[PBEsol+DMFT] FePt2Ga in I4/mmm, (100) surface, 7.8 Å film: largest lasting moment of a d shell in the paramagnet = 2.853 μB, largest instantaneous moment of a d shell = 2.958 μB
[PBEsol+DMFT] Pt₅In in #189, Co replacing Pt (next to 3 In and 9 Pt), dopant: Co, 3.33%: largest lasting moment of a d shell in the paramagnet = 1.781 μB, largest instantaneous moment of a d shell = 1.935 μB
[PBEsol+DMFT] χ-WCo₃: largest lasting moment of a d shell in the paramagnet = 0.215 μB, largest instantaneous moment of a d shell = 1.462 μB
[PBEsol+DMFT] Ba₂LaFeO₆ in #225, Sc replacing La, 1/4 substitution: largest lasting moment of a d shell in the paramagnet = 2.949 μB, largest instantaneous moment of a d shell = 3.202 μB
[PBEsol+DMFT] TaFe in #221, vanadium replacing Ta, 1/16 substitution: largest lasting moment of a d shell in the paramagnet = 0.895 μB, largest instantaneous moment of a d shell = 1.952 μB
[PBEsol+DMFT] AgCoF₄ in #10: largest lasting moment of a d shell in the paramagnet = 2.854 μB, largest instantaneous moment of a d shell = 2.882 μB
[PBEsol+DMFT] CaMn₂NP, (100) surface slab, ~7 Å thick, indexed on the ordered crystal's axes: largest lasting moment of a d shell in the paramagnet = 2.779 μB, largest instantaneous moment of a d shell = 3.145 μB
[PBEsol+DMFT] LaCoN₃ in #12: largest lasting moment of a d shell in the paramagnet = 0.132 μB, largest instantaneous moment of a d shell = 1.373 μB
[PBEsol+DMFT] YScRhPt in #99, (110) surface plane, 4.7 Å thick: largest lasting moment of a d shell in the paramagnet = 0.048 μB, largest instantaneous moment of a d shell = 1.165 μB, mass enhancement of the quasiparticles = 1.017
[PBEsol+DMFT] Ti₃WFe₂ in #123: largest lasting moment of a d shell in the paramagnet = 0.123 μB, largest instantaneous moment of a d shell = 1.687 μB, mass enhancement of the quasiparticles = 1.159
[PBEsol+DMFT] Cr2O3, (010) film, about 8 Å thick, with Mn for the outermost Cr: largest lasting moment of a d shell in the paramagnet = 3.908 μB, largest instantaneous moment of a d shell = 3.983 μB
[PBEsol+DMFT] Fe₁₁Si₅ in #221: largest lasting moment of a d shell in the paramagnet = 2.347 μB, largest instantaneous moment of a d shell = 2.609 μB